Calculated properties

With r2SCAN+D3(BJ)+SOC, we obtain for a (1 0 0)-oriented LaRhGa surface in P4/nmm (8.6 Å thick film) a γ$_{surf}$ of 1.26 J m-2.

Calculations on a neutral Cu vacancy (site 1 of 2) in Cu3Sn in I4/mmm (32-atom cell, Sn-rich) with PET-OMat-S (machine-learned potential) yield a formation energy E$_{f}$ of 0.27 eV.

With PBEsol, we obtain for RbCrVCl$_{6}$ in P312 a stiffness matrix element C44 of 7.33 GPa, a maximum local spin moment of 3.029 Bohr magnetons, a Poisson's ratio (Hill) of 0.303, a polycrystalline longitudinal elastic wave velocity v$_{l}$ of 3.582 km s⁻¹, a speed of sound (shear waves, polycrystal) of 1.903 km s⁻¹ and a Debye temperature from elastic wave velocities of 210.5 K.

Calculations on a (1 0 1)-oriented Ta$_{4}$Pt$_{5}$Zn surface in P4/mmm (5.6 Å thick film) with r2SCAN+SOC (remark: doubtful: it includes the strain energy of another functional's geometry) yield a γ$_{surf}$ of 2.52 J m-2.

With PBEsol, we obtain for the (101) surface of NaPoSe2 in I41/amd (16.0 Å film) (remark: doubtful) a vacuum work function of 3.88 eV.

With r2SCAN, we obtain for a (1 1 0)-oriented Sc$_{4}$NiCu$_{3}$ surface in P4/mmm (11.2 Å thick film) a γ$_{surf}$ of 1.41 J m-2.

Calculations on Y$_{3}$IrPtAgIn$_{3}$ in P3 with PBEsol yield an a of 7.667 Å and a c of 3.764 Å.

Calculations on a molybdenum-for-iron substitution in MnFe in P$\bar{6}$m2 (substituted fraction x = 1/18) with WC yield a density of states N(E) averaged over approximately E$_{F}$ ± 0.4 eV of 1.221 states/eV per atom.